Simulation summary

Crystal, Symmetry, System, measured, Functional, Remark, Result
tetragonal ordered YAs₀.₂Sb₀.₈ (100) surface, "I4/mmm, tetragonal", 4.3 Å slab, -, DFT-PBEsol, -, ionization energy 4.22 eV
Ruddlesden-Popper Cu₂K₃F₇, -, "neutral vacant fluorine site (Va_{F}) (site 3 of 3), calculated in a cell of 24 atoms", -, DFT (LDA), -, DOS within ~0.4 eV of E_F 0.326 states/eV per atom; M_tot per cell 0.010 μ_B; largest single-site spin moment (m_max) 0.010 μ_B
tetragonal SnRh₃, "I4/mmm, tetragonal", "substitutional gallium on the tin site (Ga_{Sn}), 1-in-8 replacement", -, DFT-r2SCAN, -, unit-cell edge length a 3.982 Å; unit-cell edge length c 7.567 Å; average bond length at the dopant site (12 nearest neighbors) 2.713 Å; per-atom volume change ΔV/V_0 -1.071 %
monoclinic Zn₄Mg₄S₇Se, "Pm, monoclinic", -, -, DSH, -, computed largest energy gap near the Fermi level 4.047 eV; computed energy of the lowest unoccupied state relative to the highest occupied state 4.047 eV
PtAg4Cu3, Pmmm, -, -, DFT-r2SCAN, -, DOS within ~0.4 eV of E_F 0.260 states/eV per atom
tetragonal Ru₃MnV₂ (101) surface, "P4/mmm, tetragonal", 8.5 Å slab, -, DFT-r2SCAN, not the ground state, surface energy per unit area 2.84 J/m^2
rhombohedral Al₇P₅As₂, "R3m, rhombohedral", "substitutional germanium on the arsenic site (Ge_{As}) (site 1 of 2), 1-in-8 replacement", -, optB88-vdW, "doubtful: the moment doesn't fit the electron count, so bands are partly filled on this k-mesh", M_tot per cell 0.555 μ_B; largest single-site spin moment (m_max) 0.120 μ_B
trigonal Cu₄NaS₄, "P3̄m1, trigonal", -, -, r2SCAN+rVV10, -, DOS within ~0.4 eV of E_F 0.261 states/eV per atom
tetragonal Co₄La₂Ge₃As, "P4mm, tetragonal", "neutral native arsenic interstitial (Asᵢ), calculated in a cell of 30 atoms", -, DFT-r2SCAN, -, DOS within ~0.4 eV of E_F 0.558 states/eV per atom; spin polarization near the Fermi level -10.10 %; M_tot per cell 10.12 μ_B; largest single-site spin moment (m_max) 1.058 μ_B
rhombohedral In₂ScNaCl₆, "R3, rhombohedral", -, -, HISS, -, computed largest energy gap near the Fermi level 4.615 eV; computed energy of the lowest unoccupied state relative to the highest occupied state 4.615 eV
orthorhombic GaTlO₂, "Ima2, orthorhombic", -, -, DFT-HSE06, -, unit-cell edge length a 5.809 Å; b-axis length 8.083 Å; unit-cell edge length c 5.421 Å; D_calc 7.986 g/cm³; mean nearest-neighbor separation 2.041 Å; separation of the closest pair of atoms 1.840 Å
monoclinic InNaK₂I₄, "P2/m, monoclinic", "substitutional bromine on the iodine site (Br_{I}) (next to 1 In, 3 K and 2 Na), Br doping level: 6.25%", -, DFT-HSE06, -, computed largest energy gap near the Fermi level 3.489 eV; computed energy of the lowest unoccupied state relative to the highest occupied state 3.489 eV
hexagonal Ni₂Si (101̄0) surface, "P6̄2m, hexagonal", 16.6 Å slab, "bulk Ni2Si (Pnma): band gap = 0 eV (metallic, no gap)", DFT-HSE06, -, computed bandgap 0.00 eV
tetragonal Ga₂BAs₃ (100) surface, "I4̄m2, tetragonal", 7.5 Å slab, -, DFT-HSE06, -, ionization energy 5.01 eV
triclinic CuSbS₂, "P1̄, triclinic", "substitutional nickel on the copper site (Ni_{Cu}) (2-fold site), 1-in-8 replacement", -, PBEsol+DMFT, -, largest lasting magnetic moment of any d shell in the paramagnetic regime 0.745 μ_B; maximum equal-time d-shell moment 0.997 μ_B
tetragonal Re₄YSi₂ (001) surface, "P4₂/mnm, tetragonal", 8.2 Å slab, -, DFT-r2SCAN, -, surface energy per unit area 2.95 J/m^2